First-principles data

perovskite calcium ruthenium trioxide, under uniaxial strain of -0.8% in the [100] direction / CHGNet 0.3.0 (machine-learned potential) / strain energy Es 0.239 meV/atom / uniaxial stress (tension positive) -0.807 GPa
tetragonal HfZr2Ti2N5 (I4/mmm, #139), (110) biaxial strain, ε = +2.4% / SevenNet-0 (machine-learned potential) / strain energy Es 20.64 meV/atom / average in-plane stress (tensile positive) 11.48 GPa
rhombohedral Zn5S2Se2Te (R3m, #160), (0001) biaxial strain, ε = +1.6% / GGA-PBEsol / strain energy Es 4.098 meV/atom / average in-plane stress (tensile positive) 1.986 GPa
tetragonal ordered Cd0.5Zn0.5Te (P-4m2, #115), (001) biaxial strain, ε = -1% / bond-order (force field) / strain energy Es 0.942 meV/atom / average in-plane stress (tensile positive) -0.495 GPa
Fe2TiO5 (Cmc21), -1.5% uniaxial strain along [100] / PET-OMat-S (machine-learned potential) / strain energy Es 1.533 meV/atom / uniaxial stress (tension positive) -2.734 GPa
orthorhombic HfSi2O6 (C222, #21), shear strain of +5.4% between the [100] and [010] directions / GGA-PBE / strain energy Es 4.262 meV/atom / shear stress 1.491 GPa
rhombohedral ordered InP0.25As0.75 (R3m, #160), under uniaxial strain of +2.4% in the [11-20] direction / r²SCAN / strain energy Es 3.879 meV/atom / uniaxial stress (tension positive) 1.848 GPa
GeSi3 (C2/m), -1.5% uniaxial strain along [100] / MACE-MPA-0 (machine-learned potential) / strain energy Es 2.169 meV/atom / uniaxial stress (tension positive) -2.204 GPa
Ti2C (R-3m), -1% biaxial strain in the (10-10) plane / GFN1-xTB (tight binding) / strain energy Es 2.573 meV/atom / average in-plane stress (tensile positive) -3.665 GPa
monoclinic ordered MoS1.25Se0.75 (Pm, #6), (001) biaxial strain, ε = +1.6% / PET-MAD-S 1.6+D3(BJ) (machine-learned potential) / strain energy Es 7.003 meV/atom / average in-plane stress (tensile positive) 3.552 GPa
2H-WSe2 (P63/mmc), -1% biaxial strain in the (0001) plane / PET-OMAD-S+D3(BJ) (machine-learned potential) / strain energy Es 3.110 meV/atom / average in-plane stress (tensile positive) -2.687 GPa
SiGe (R3m), +1% biaxial strain in the (11-20) plane / PET-OMat-S (machine-learned potential) / strain energy Es 2.219 meV/atom / average in-plane stress (tensile positive) 1.621 GPa
Sc4AlN5 (R-3m), -1.2% biaxial strain in the (0001) plane / PET-MAD-S 1.6 (machine-learned potential) / strain energy Es 5.055 meV/atom / average in-plane stress (tensile positive) -6.468 GPa
SnGeO4 (Cmmm), +3% uniaxial strain along [001], other dimensions held / GGA-PBE / strain energy Es 11.50 meV/atom / uniaxial stress (tension positive) 10.93 GPa
trigonal CdHgSSe (P3m1, #156), under uniaxial strain of +1.6% in the [0001] direction / r²SCAN / strain energy Es 1.305 meV/atom / uniaxial stress (tension positive) 1.020 GPa
monoclinic ScCu2InO4 (C2/m, #12), (100) biaxial strain, ε = +1.2% / PBE+U / strain energy Es 2.279 meV/atom / average in-plane stress (tensile positive) 2.161 GPa
tetragonal Mg4AlNbO8 (I-4, #82), shear strain of +3.38% between the [001] and [100] directions / MACE-MPA-0+D3(BJ) (machine-learned potential) / strain energy Es 2.109 meV/atom / shear stress 1.566 GPa
ordered VS1.5Se0.5, two-dimensional crystal, under an in-plane biaxial strain of +4% / SevenNet-l3i5 (machine-learned potential) / strain energy Es 34.69 meV/atom / avg. in-plane σ2D (tension > 0) 4.263 N/m
rhombohedral Mn4O3S3 (R32, #155), (0001) biaxial strain, ε = +3% / GGA-PBE (remark: doubtful) / strain energy Es 10.46 meV/atom
orthorhombic Li2AgSb (Cmcm, #63), (001) biaxial strain, ε = +2.4% / r²SCAN / strain energy Es 4.119 meV/atom / average in-plane stress (tensile positive) 1.268 GPa
orthorhombic InAuO (Cmme, #67), (001) biaxial strain, ε = -2.25% / MACE-MPA-0 (machine-learned potential) / strain energy Es 2.998 meV/atom / average in-plane stress (tensile positive) -1.004 GPa
rhombohedral GaAlO3 (R32, #155), (10-10) biaxial strain, ε = -3.6% / r²SCAN / strain energy Es 35.79 meV/atom / average in-plane stress (tensile positive) -18.10 GPa
trigonal ordered CdS0.5Te0.5 (P3m1, #156), (0001) biaxial strain, ε = +3% / PET-OMat-S (machine-learned potential) / strain energy Es 11.83 meV/atom / average in-plane stress (tensile positive) 1.974 GPa
W3MoS4Se4 (Pmm2), +2% biaxial strain in the (010) plane / PET-OMat-S+D3(BJ) (machine-learned potential) / strain energy Es 11.17 meV/atom / average in-plane stress (tensile positive) 4.622 GPa
RuCuAl2 (Cmme), -1.2% uniaxial strain along [100] / MACE-MPA-0 (machine-learned potential) / strain energy Es 1.960 meV/atom / uniaxial stress (tension positive) -3.949 GPa
TlScS2 (P63/mmc), +1% biaxial strain in the (0001) plane / LDA / strain energy Es 1.554 meV/atom / average in-plane stress (tensile positive) 1.141 GPa
MgCdZn3O5 (R3m), +3% biaxial strain in the (10-10) plane, other dimensions held / GGA-PBE / strain energy Es 18.23 meV/atom / average in-plane stress (tensile positive) 7.191 GPa
rhombohedral PbNi3SnS2 (R-3m, #166), (0001) biaxial strain, ε = +2.4% / SevenNet-l3i5 (machine-learned potential) / strain energy Es 4.256 meV/atom / average in-plane stress (tensile positive) 1.669 GPa
triclinic Sn2Si4CGe5 (P1, #1), shear strain of +1.5% between the [001] and [010] directions / GFN1-xTB (tight binding) / strain energy Es 0.548 meV/atom / shear stress 0.533 GPa
trigonal HfSSe (P3m1, #156), (0001) biaxial strain, ε = -0.5% / MACE-MPA-0+D3(BJ) (machine-learned potential) / strain energy Es 0.543 meV/atom / average in-plane stress (tensile positive) -0.777 GPa
orthorhombic Li2CdSnS4 (Pmn21, #31), ε_biax = +3% in the (010) plane, all other strains zero / SevenNet-0 (machine-learned potential) / strain energy Es 10.29 meV/atom / average in-plane stress (tensile positive) 2.229 GPa
zinc blende indium phosphide, under uniaxial strain of +2.4% in the [001] direction / GGA-PBEsol / strain energy Es 2.664 meV/atom / uniaxial stress (tension positive) 1.438 GPa